{"formula": "ZrAu2Cd", "sg": "Fm-3m", "xc": "DFT (PBEsol)", "logarithmic mean energy of the phonons that couple [meV]": 6.6, "London penetration depth without defects [nm]": 47, "coherence length without defects [nm]": 1260, "product of λ and the phonons' mean square energy [meV²]": 50}
{"formula": "La3Si4", "sg": "Immm", "xc": "DFT (PBEsol)", "logarithmic mean energy of the phonons that couple [meV]": 16.8, "London penetration depth without defects [nm]": 79, "coherence length without defects [nm]": 83, "spread of the superconducting gap over the Fermi surface [%]": 47, "product of λ and the phonons' mean square energy [meV²]": 294}
{"formula": "HfRuSb", "sg": "F-43m", "xc": "DFT (PBEsol)", "logarithmic mean energy of the phonons that couple [meV]": 13.9, "London penetration depth without defects [nm]": 60, "coherence length without defects [nm]": 126, "spread of the superconducting gap over the Fermi surface [%]": 19, "product of λ and the phonons' mean square energy [meV²]": 163}
{"formula": "Zr2Nb3Se", "sg": "P4/nmm", "xc": "r2SCAN meta-GGA", "logarithmic mean energy of the phonons that couple [meV]": 11.6, "London penetration depth without defects in r2SCAN [nm]": 69, "coherence length without defects in r2SCAN [nm]": 16, "spread of the superconducting gap over the Fermi surface in r2SCAN [%]": 35, "product of λ and the phonons' mean square energy in r2SCAN [meV²]": 266}
{"formula": "YBeSi", "sg": "P63/mmc", "xc": "DFT (PBEsol)", "logarithmic mean energy of the phonons that couple [meV]": 30.0, "product of λ and the phonons' mean square energy [meV²]": 385}
{"formula": "LaRhC2", "sg": "Amm2", "xc": "DFT (PBEsol)", "logarithmic mean energy of the phonons that couple [meV]": 25.7, "product of λ and the phonons' mean square energy [meV²]": 368}
{"formula": "CaNbN2", "sg": "R-3m", "xc": "DFT (PBEsol)", "logarithmic mean energy of the phonons that couple [meV]": 22.4, "London penetration depth without defects [nm]": 58, "coherence length without defects [nm]": 15, "spread of the superconducting gap over the Fermi surface [%]": 20, "product of λ and the phonons' mean square energy [meV²]": 1364}
{"formula": "Zr2NbCN2", "sg": "I4/mmm", "xc": "DFT (PBEsol)", "logarithmic mean energy of the phonons that couple [meV]": 28.6, "London penetration depth without defects [nm]": 37, "coherence length without defects [nm]": 132, "spread of the superconducting gap over the Fermi surface [%]": 51, "product of λ and the phonons' mean square energy [meV²]": 1025}